the SnO2 (rutile) (101)[010] STGB was studied in GGA-PBEsol (remark: not checked against measurements), where its work of separation equals 3.03 J/m².

the fourth intermediate in the aqueous cleavage of the Si-N bond of Si(NH2)2F-NHSiH3 (a cluster model of silicon nitride) by water (helped by H3PO4) (3 further explicit waters, etchant at 1 mol/L, associative path; at this point: adduct) was studied in B3LYP-D4/C-PCM, where its Si-N distance (bond to the leaving group) equals 1.828 Å.